La6InSn2 in P-62m / vdW-DF3-opt1 / computed E$_{g}$: 0.00 eV
C$_{2}$H$_{6}$Hg in P2$_{1}$/c, shear strain of +3.38% between the [001] and [010] directions / DD-r2SCANH / computed E$_{g}$: 6.78 eV
YCo3Ni2 in P6/mmm, spins 120° order / DFT-LDA / computed E$_{g}$: 0.00 eV
UAsSe in I4/mmm / PBEsol+SOC / computed E$_{g}$: 0.00 eV [expt.: UAsSe (PbFCl type, P4/nmm): band gap 0 eV (metallic, no gap)]